Computed values

compound & space group & case & method & calculated minimum vertical band gap [eV] \\
\hline
ZnSiN2 & R3m & (11-20) surface, 9.1 Å film & PBE+D3(BJ) & 1.187 \\
ScInN2 & P4/mmm & (110) surface, 9.1 Å film & r2SCAN & 0.909 \\